Calculated properties

SrSe4 [Cmmm]; HSE06 hybrid DFT (remark: doubtful: it relaxed to a cell whose proportions differ from the given one's by over 8%); density of states N(E) averaged over approximately EF ± 0.2 eV 0.322 states/eV per atom
AuGaSn [F-43m]; WC; density of states N(E) averaged over approximately EF ± 0.2 eV 0.353 states/eV per atom; mean magnitude of the group velocity on the Fermi surface 10.70 10⁵ m/s
hexagonal SnFe3, +1.2% (0001) biaxial strain; r2SCAN meta-GGA; density of states N(E) averaged over approximately EF ± 0.2 eV 0.551 states/eV per atom; electron spin polarization in an energy window around EF -34.32 %; largest single-site spin moment (m_max) 2.813 Bohr magnetons; strain energy Es 2.860 meV/atom; average in-plane normal stress (+ tensile, − compressive) 2.463 GPa; vs observed: unstrained SnFe3 (D0_19, P63/mmc): ordered moment = 2.27 μB (for Fe, 77 K)
cubic intermetallic ZrNi4Ag [#216], +2.4% (001) biaxial strain; r2SCAN+SOC; density of states N(E) averaged over approximately EF ± 0.2 eV 0.645 states/eV per atom; strain energy Es 13.39 meV/atom; average in-plane normal stress (+ tensile, − compressive) 6.575 GPa